First-principles data

m-hafnium(IV) oxide, substitutional Au impurity at the Hf site, charge state -3, Au relaxed off-center, resembling an interstitial–vacancy pair; r2SCAN meta-GGA; interatomic distance between Au and the 7th nearest of the oxygen atoms neighboring it or its starting position 3.50 Å; longitudinal spring constant between gold and its 7th nearest oxygen atom among the neighbors of its relaxed and initial positions -0.2 eV/Å²